Computed values

## Pt (platinum) [No. 139]
r²SCAN results
density of states within about 0.2 eV of the Fermi energy: 1.091 states/eV per atom
mean Fermi speed: 6.760 10⁵ m/s

## rock-salt zirconium carbide [No. 225], Na incorporated on the Zr sublattice, 1 in 16
SCAN+rVV10 results
density of states within about 0.4 eV of the Fermi energy: 0.263 states/eV per atom

## HfZr4CN4 [No. 107], As incorporated on the N sublattice (site 2 of 4), 1 in 20
PBEsol results
remark: doubtful: two programs disagree under PBEsol
substitution energy: 4.68 eV

## Ta2NbMo2S10 [No. 8], 2D form, 1 layer
vdW-DF results
remark: doubtful: it includes the strain energy of another functional's geometry
formation enthalpy: -1.04 eV per atom

## GdSc3Cu16Ga4 [No. 215]
PBEsol results
total magnetic moment per atom: 0.29 μB per atom

## TaWB [No. 127]
HSE12s+SOC results
calculated electronic band gap: 0.00 eV

## US2Cl2 [R-3m]
LDA+U results
directionally averaged hole effective mass (harmonic mean): 1.375 mₑ

## Pt9Sn2Bi [No. 123], neutral C interstitial, 24-atom cell
PBEsol results
density of states within about 0.4 eV of the Fermi energy: 0.515 states/eV per atom

## ordered Ga0.25Al0.75As [No. 160], neutral Ga monovacancy (site 2 of 2), 48-atom cell, from the pure elements
LDA results
remark: doubtful: it includes the strain energy of another functional's geometry
E_f: 3.65 eV

## Cr3N2 [No. 12], O incorporated on the N sublattice (site 2 of 3), 1 in 18
r²SCAN results
density of states within about 0.4 eV of the Fermi energy: 0.776 states/eV per atom

## alpha-gallium dibromide
WC results
calculated minimum direct band gap: 3.023 eV

## ordered Hf0.75Zr0.25O2 [No. 121]
PBEsol results
formation enthalpy: -3.62 eV per atom

## Ba2HfZrO6 [Fm-3m]
HSE06 results
calculated electronic band gap: 4.76 eV

## CaAu2GaGe [No. 129], (100) face, 4.3 Å film
WC results
remark: doubtful
density of states within about 0.2 eV of the Fermi energy: 0.406 states/eV per atom

## alpha′-Ag3In [Pm-3m], (311) surface, 6.2 Å film
PBEsol results
electron work function: 4.22 eV

## YNi4Sn6 [No. 121], (001) face, 9.3 Å film
HSE06 results
remark: doubtful: it includes the strain energy of another functional's geometry
surface formation energy: 0.72 J m-2

## Sc3Hf4Zr4 [No. 2], neutral Hf monovacancy (next to 6 Hf, 1 Sc and 5 Zr), 44-atom cell
rev-vdW-DF2 results
density of states within about 0.4 eV of the Fermi energy: 1.387 states/eV per atom

## La8GeSe7 [No. 139], S incorporated on the Se sublattice (site 2 of 2), 1 in 14
LDA results
density of states within about 0.4 eV of the Fermi energy: 0.474 states/eV per atom

## LuSbI6 [No. 5], 2D form, 1 layer
HSE06+D3 results
cleavage energy E_cl: 0.12 J m-2

## H3SBr [No. 160]
PBEsol+D3 results
remark: doubtful: it relaxed to a cell whose proportions differ from the given one's by over 8%
volume: 13.6 Å³ per atom

## Ta4Nb4CN3 [No. 156], neutral native C interstitial, 48-atom cell
r²SCAN results
density of states within about 0.4 eV of the Fermi energy: 0.418 states/eV per atom

## ordered Hf0.5Zr0.5NiGe [No. 31]
PET-OMat-S (machine-learned potential) results
polycrystalline transverse sound velocity: 2.524 km/s
Debye temperature from elastic constants: 337.3 K

## Cd3SSeTe [No. 186]
Stillinger-Weber (force field) results
polycrystalline shear modulus in the Voigt-Reuss-Hill approximation: 27.53 GPa
aggregate Young's modulus Y (VRH): 69.79 GPa
elastic tensor component C11: 85.17 GPa
elastic tensor component C12: 31.83 GPa
elastic tensor component C13: 30.03 GPa
elastic tensor component C33: 96.82 GPa

## Mn2Fe5Al [I4/mmm], (100) surface, 9.7 Å film
HISS results
remark: doubtful
electron work function: 4.55 eV

## MgZr2 [No. 12], Sc incorporated on the Zr sublattice, 1 in 24
r²SCAN results
a-axis lattice constant: 5.604 Å
cell length b: 3.237 Å
c-axis lattice parameter: 8.006 Å
average distance from the dopant site to its 12 nearest neighbors: 3.204 Å
volume change per atom: 0.089 %

## Pd2AuCu9 [No. 123], Cd incorporated on the Cu sublattice (site 2 of 4), 1 in 36
PBEsol results
substitution energy: -0.12 eV

## Au4GeP10 [No. 160], neutral P antisite on the Au site (4-fold site), 30-atom cell
r²SCAN results
mean outward NN displacement Δr around the defect: 0.088 Å
largest host-atom relaxation distance: 0.109 Å

## Ga8P3As2Sb3 [P3m1], neutral Sb-on-P antisite (site 3 of 3), 48-atom cell, from the pure elements
HSE06 results
remark: doubtful: it includes the strain energy of another functional's geometry
E_f: 0.45 eV

## Ca3Mg4Y2 [P-3m1], (10-10) surface, 9.5 Å film
PBEsol results
calculated electronic band gap: 0.00 eV

## Hf4Cr2CN5 [P-3m1], neutral Hf vacancy (next to 3 C and 3 N), 48-atom cell
HSE12s results
M_tot per cell: 21.09 μB
largest on-site spin moment: 2.655 μB

## Zn5CdSnO8 [No. 71]
r²SCAN results
calculated electronic band gap: 1.06 eV

## CaScPt2Al [No. 119], (100) face, 6.2 Å film
HSEsol results
density of states within about 0.2 eV of the Fermi energy: 0.382 states/eV per atom